DFT results

DFT (r2SCAN) predicts that Ca₂NiO₄ (calcium nickel oxide) (space group Cmce) has a shear modulus of 61 GPa and a Young's modulus of 161 GPa. r2SCAN+rVV10 gives Hf₂TeSe₃ (space group P3̄m1) a bulk modulus of 32 GPa. hybrid DFT (HSE06) predicts that InGaTe₂ (indium gallium telluride) (space group Pnnm) has a formation energy of -0.4 eV/atom. DFT (r2SCAN) predicts that TaIrAuAl intermetallic (space group P4/nmm) has a formation energy of -0.5 eV/atom.